Computed values

Formula & Symmetry & System & Method & Remark & Result \\
\hline
BaCaMg₂ & P4/mmm, tetragonal & on the lattice of BaSrMg2 & HSE & - & min. optical phonon freq. at Γ (imag. as negative) 34.80 cm⁻¹ \\
ZnBiI & Cmcm & +1.6% uniaxial strain along [001] & r2SCAN+D3(BJ) & - & min. optical phonon freq. at Γ (imag. as negative) 13.38 cm⁻¹ \\
CuCN & P6mm, hexagonal & on the lattice of AuCN & rVV10 & - & min. optical phonon freq. at Γ (imag. as negative) 228.2 cm⁻¹ \\
Ga₂SbS₄ & I4/m, tetragonal & +0.8% biaxial strain in the (001) plane & MACE-MPA-0 (machine-learned potential) & - & min. optical phonon freq. at Γ (imag. as negative) -44.17 cm⁻¹ \\
RbLiZrF6 & P312 & - & r²SCAN & - & min. optical phonon freq. at Γ (imag. as negative) 64.45 cm⁻¹; one-third of the trace of the high-frequency dielectric tensor 1.948; directionally averaged long-wavelength refractive index 1.396; Δn (n_e − n_o) -0.019 \\
LiVCoAl & F4̄3m, cubic & +2.4% biaxial strain in the (001) plane & HSE & - & min. optical phonon freq. at Γ (imag. as negative) 202.0 cm⁻¹ \\
Ga5P4Sb & R3m & - & GGA-PBEsol & - & min. optical phonon freq. at Γ (imag. as negative) 39.66 cm⁻¹ \\
Pd₄S & P4̄2₁c, tetragonal & +2% uniaxial strain along [110], other dimensions held & GGA-PBEsol & - & min. optical phonon freq. at Γ (imag. as negative) 55.10 cm⁻¹ \\
SrMo₂Si₂C & P4/mmm, tetragonal & +2.4% shear strain between [100] and [001] & HSE & - & min. optical phonon freq. at Γ (imag. as negative) 139.8 cm⁻¹ \\
Co₂FeGa & P4/mmm, tetragonal & - & PET-OMat-S (machine-learned potential) & - & min. optical phonon freq. at Γ (imag. as negative) 124.3 cm⁻¹ \\
Bi₃FeO & Pm3̄m, cubic & - & GGA-PBEsol & not the ground state & min. optical phonon freq. at Γ (imag. as negative) -99.79 cm⁻¹ \\
Ga₂AlAs₃ & P3m1, trigonal & +3.6% biaxial strain in the (0001) plane & GFN1-xTB (tight binding) & - & min. optical phonon freq. at Γ (imag. as negative) 33.03 cm⁻¹ \\